First-principles data

HfCl4 adsorbed on a full inhibitor layer of butanoic acid (bound by nPrCOOH + NH2* → C4H7O2* + NH3; 4.3 per nm²), less one molecule per cell, on amorphous Si3N4 with 4.3 NH2 and 4.3 NH per nm² (1.16 nm² cell, gas at 10 Pa) was studied in transition-state theory on rev-vdW-DF2//r²SCAN+rVV10 (remark: not checked against measurements; one patch of a glass that a learned potential made; the slab has a lower form; with estimated vibrations), where its log10 θ<sub>eq</sub> of the intact molecule at 250 °C, neglecting reactions equals -1.7.
Within transition-state theory on r²SCAN+rVV10, tetrakis(dimethylamido)hafnium adsorbed on a full inhibitor layer of iodoethane (bound by EtI → C2H4* + I* + ½ H2; 2.5 per nm²), less one molecule per cell, on bare Ru(0001) surface (1.57 nm² supercell, gas pressure 10 Pa) (remark: not checked against measurements; the inhibitors move aside, over an unknown barrier; with estimated vibrations) is found to have a log10 θ<sub>eq</sub> of the intact molecule at 250 °C, neglecting reactions of -6.3.
Within transition-state theory on ωB97M-V//r²SCAN+rVV10, ethanethiol adsorbed on amorphous SiO<sub>2</sub> with 4.1 OH/nm² (1.45 nm² supercell, gas pressure 10 Pa) (remark: not checked against measurements; one patch of a glass that a learned potential made; the slab has a lower form) is found to have a log10 θ<sub>eq</sub> of the intact molecule at 250 °C, neglecting reactions of -5.1.
Within transition-state theory on r²SCAN+rVV10, tetrakis(tert-butoxo)hafnium adsorbed on a full inhibitor layer of (dimethylamino)trimethylsilane (bound by SiMe3(NMe2) + H* → SiC3H9* + C2H7N; 2.5 per nm²), less one molecule per cell, on amorphous HfO<sub>2</sub> with 6.7 OH/nm² (1.19 nm² supercell, gas pressure 10 Pa) (remark: not checked against measurements; crowded by its periodic images; one patch of a glass that a learned potential made; with estimated vibrations) is found to have a log10 θ<sub>eq</sub> of the intact molecule at 250 °C, neglecting reactions of -5.7.